First-principles data

tetragonal Zn2CdMgTe4 [I-42m], Mg_{Zn} center, Δμ at the growth limit of lowest defect ΔHf by r2SCAN+rVV10 with HSE06 band edges → defect formation enthalpy with the Fermi energy at midgap -0.02 eV
spinel MgSc2Se4 [Fd-3m], (100) surface, ending in half a plane of Mg over 2 Se, from the bulk band edges by r2SCAN meta-GGA → ionization potential (IP) 5.86 eV